Computed values

cadmium tin arsenide (110) [I-42d] on InGaAs2(100) [P-4m2] [zincblende (110)] by r²SCAN+rVV10 -> work of separation per unit interface area 1.42 J m-2, shortest interatomic distance across the interface 2.43 Å, interface dipole -0.14 eV
Ta2Ni(101) [I4/mcm] on dicobalt silicide (001) [Pnma] by r²SCAN+rVV10 -> work of separation per unit area 5.46 J m-2, shortest interatomic distance across the interface 2.22 Å, CPD -0.30 eV
NdZn(111) [Pm-3m] on protactinium(101) [I4/mmm] by r²SCAN+rVV10 -> work of separation per unit area 2.39 J m-2, shortest interatomic distance across the interface 2.81 Å, CPD 0.14 eV
Ni3Tc in contact with a-HfSiO4 by r²SCAN (remark: a learned potential made the glass) -> work function Φ of the detached electrode 4.439 eV, rigid work of separation 1.110 J m-2
nickel monoaluminide (110)–tin dioxide (101) (rutile structure) interface by r²SCAN+rVV10 with HSE06 band edges (remark: the interface didn't stay intact) -> n-type barrier height -0.25 eV
Pm-3m TbMg(100) on Pbam PbZrO3(001) by r²SCAN+rVV10 with HSE06 band edges (remark: this method failed a lab check: a barrier's change between two metals on one substrate; 4f levels left out) -> n-type barrier height 0.27 eV, p-type barrier height 3.26 eV
rhodium(001)–tungsten dioxide (111) (tugarinovite structure) interface by r²SCAN+rVV10 -> separation between the metal and substrate slabs 1.94 Å
triiron silicide/3C-SiC(001) interface by r²SCAN with HSE06 band edges (remark: this method failed its lab check) -> n-type barrier height 0.43 eV, p-type barrier height 1.79 eV
titanium aluminide/H-terminated diamond(111) interface by r²SCAN with HSE06 band edges (remark: this method failed its lab check) -> n-type barrier height 4.79 eV, p-type barrier height 0.50 eV
LaCu2(10-10) [P6/mmm] on germanium dioxide (100) [P42/mnm] by r²SCAN+rVV10 -> shortest interatomic distance across the interface 2.39 Å, interface dipole -2.39 eV
bismuth scandate (010) [Cc] deposited on indium phosphide (110) [F-43m] by r²SCAN+rVV10 with HSE06 band edges -> valence band offset of BiScO3 with respect to InP -2.11 eV, conduction band offset of BiScO3 with respect to InP 0.09 eV
Pnnm CuSe2(010) on Fddd Sc2S3(001) by r²SCAN+rVV10 with HSE06 band edges (remark: this method failed a lab check: a barrier's change between two metals on one substrate) -> n-type barrier height 0.83 eV, p-type barrier height 1.11 eV
tin in contact with a-HfO2 by r²SCAN with HSE06 band edges (remark: a learned potential made the glass; doubtful) -> p-type barrier height 3.672 eV
Ge in place of Si at the interface of Ti5Si3(10-11) on Si(001), 1.69×10¹⁴ per cm² by r²SCAN (remark: the contact is strongly strained; an idealized interface; this method failed its lab check) -> solute segregation energy ΔE_seg referenced to a bulk-like site in Si -0.03 eV, dopant energy at the interface relative to that in bulk Ti5Si3 -0.17 eV, ΔE for impurity transfer (bulk Si → bulk Ti5Si3) 0.13 eV
sodium(110)–hafnium oxide (−111) (baddeleyite structure) interface by r²SCAN+rVV10 (remark: this method failed a lab check: a work of adhesion's change between two substrates) -> interface separation energy 0.56 J m-2, Wad (capped at 2γ_metal) 0.53 J m-2, contact angle θ 0 deg
zirconium(0001)–dimolybdenum carbide (111) (ζ-Fe2N structure) interface by r²SCAN+rVV10 -> separation between the metal and substrate slabs 1.42 Å